Simulation summary

* Ti3Ru2Cu in P4/mmm, #123: DFT (r2SCAN) DOS within ~0.2 eV of EF 0.680 states/eV per atom, free-carrier plasma energy averaged over all directions 3.881 eV, Drude plasma frequency for light polarized in the basal plane 4.119 eV, intraband plasma energy for polarisation parallel to the c axis 3.352 eV, ⟨ρλ⟩ (orientational average) 12.49 10⁻¹⁶ Ω m², ab-plane ρ × λ 11.09 10⁻¹⁶ Ω m²
* CoPtGe2Si2 in R-3m, #166: DFT (PBEsol) DOS within ~0.2 eV of EF 0.234 states/eV per atom, arithmetic mean of the Voigt and Reuss shear moduli 40.40 GPa, VRH Young's modulus 111.5 GPa, elastic stiffness constant C11 210.3 GPa, elastic stiffness constant C12 107.8 GPa, elastic stiffness constant C13 137.1 GPa
* CGe2 in I41/amd: r2SCAN+SOC DOS within ~0.2 eV of EF 0.090 states/eV per atom
* SrPtGe3 in I4mm, on the lattice of SrNiGe3: DFT (PBEsol) DOS within ~0.2 eV of EF 0.293 states/eV per atom
* Tl2SbBi in I-42d, #122: hybrid DFT (HSE06) DOS within ~0.2 eV of EF 0.097 states/eV per atom
* WNi4 in I4/m, -2% uniaxial strain along [100]: optB88-vdW DOS within ~0.2 eV of EF 0.924 states/eV per atom
* Y2ZrN3 in P-3m1, #164, under an applied pressure of 8 GPa: DFT (PBEsol) DOS within ~0.2 eV of EF 0.183 states/eV per atom
* Sr2Zn3Al4Si in P-4m2, #115: mBEEF DOS within ~0.2 eV of EF 0.285 states/eV per atom
* TaNb3C2P2 in P3m1: hybrid DFT (HSE06) DOS within ~0.2 eV of EF 0.276 states/eV per atom
* Ta2Ti3Mn in R-3m, #166: AM05 DOS within ~0.2 eV of EF 0.865 states/eV per atom
* PdLiIn2 in Fm-3m, #225: DFT (r2SCAN) DOS within ~0.2 eV of EF 0.250 states/eV per atom, Fermi-surface average of vF 11.13 10⁵ m/s, free-carrier plasma energy averaged over all directions 7.012 eV, ⟨ρλ⟩ (orientational average) 12.21 10⁻¹⁶ Ω m²
* VAlO2 in R-3m, #166: r2SCAN+D3(BJ) (remark: doubtful: the cells may be in different spin or electronic states, so their differences needn't come from the stated change) DOS within ~0.2 eV of EF 0.559 states/eV per atom, Fermi-surface average of vF 2.805 10⁵ m/s
* YZrPd2 in Amm2, #38: DFT (PBEsol) DOS within ~0.2 eV of EF 0.693 states/eV per atom, Fermi-surface average of vF 3.485 10⁵ m/s, arithmetic mean of the Voigt and Reuss shear moduli 30.31 GPa, VRH Young's modulus 83.67 GPa, free-carrier plasma energy averaged over all directions 3.724 eV, ⟨ρλ⟩ (orientational average) 14.88 10⁻¹⁶ Ω m²
* Cd3Pt4Li in I4/mmm, #139: r2SCAN+SOC DOS within ~0.2 eV of EF 0.296 states/eV per atom
* Cu4Sn in I4/m, #87, -0.8% equibiaxial strain in (001): DFT (LDA) DOS within ~0.2 eV of EF 0.262 states/eV per atom
* Ta2WNi in P4/mmm, #123: LAK DOS within ~0.2 eV of EF 0.865 states/eV per atom, Fermi-surface average of vF 3.262 10⁵ m/s
* ordered W0.75Mo0.25N in P-6m2, #187: SOGGA11 DOS within ~0.2 eV of EF 0.487 states/eV per atom
* Mo2GaC MAX phase, +1% uniaxial strain parallel to [1-100]: hybrid DFT (HSE06) DOS within ~0.2 eV of EF 0.443 states/eV per atom, E(ε) − E(0) 0.994 meV per atom, σ_uniaxial (tensile > 0) 1.966 GPa
* GaAl3NAs3 in R3m, #160: HLE17 DOS within ~0.2 eV of EF 0.056 states/eV per atom
* AuCu4Sb in F-43m: DFT (PBEsol) DOS within ~0.2 eV of EF 0.232 states/eV per atom
* Ti5AlC2 in P-6m2, #187, using the Zr5AlC2 cell parameters: HSE12s DOS within ~0.2 eV of EF 0.531 states/eV per atom
* PdAuAgIn in I-4m2, #119: DFT (PBEsol) DOS within ~0.2 eV of EF 0.382 states/eV per atom, Fermi-surface average of vF 9.016 10⁵ m/s
* Ru2Cu3 in I4/mmm: DFT (LDA) DOS within ~0.2 eV of EF 1.084 states/eV per atom
* PdAuNiIn in Pmmm, #47: BLYP DOS within ~0.2 eV of EF 0.281 states/eV per atom, Fermi-surface average of vF 3.841 10⁵ m/s
* PtZnAg2 in P-6m2, #187: SOGGA DOS within ~0.2 eV of EF 0.351 states/eV per atom, Fermi-surface average of vF 8.554 10⁵ m/s, free-carrier plasma energy averaged over all directions 6.984 eV, Drude plasma frequency for light polarized in the basal plane 7.644 eV, intraband plasma energy for polarisation parallel to the c axis 5.428 eV, ⟨ρλ⟩ (orientational average) 9.462 10⁻¹⁶ Ω m²
* Cr2Ir in Cmcm, +3.38% shear strain between [100] and [010]: optB88-vdW DOS within ~0.2 eV of EF 1.246 states/eV per atom, E(ε) − E(0) 5.917 meV per atom, shear stress 4.328 GPa
* Ba2Au3Si in Pmm2, #25: hybrid DFT (HSE06) DOS within ~0.2 eV of EF 0.436 states/eV per atom
* Ag3Al in Pm-3m, #221: SCAN DOS within ~0.2 eV of EF 0.283 states/eV per atom, Fermi-surface average of vF 12.31 10⁵ m/s
* IrPdGe in P-62m, #189: r2SCAN+SOC DOS within ~0.2 eV of EF 0.604 states/eV per atom
* LaNi3Cu2 in P6/mmm, #191, -1.2% equibiaxial strain in (0001): r2SCAN+SOC DOS within ~0.2 eV of EF 0.553 states/eV per atom, E(ε) − E(0) 3.456 meV per atom, average in-plane stress (tensile positive) -3.189 GPa
* SnMoS4 in Pm, #6: optB88-vdW DOS within ~0.2 eV of EF 0.420 states/eV per atom
* L12 Pt3Pb in Pm-3m: MS-B86bl DOS within ~0.2 eV of EF 0.306 states/eV per atom, Fermi-surface average of vF 3.066 10⁵ m/s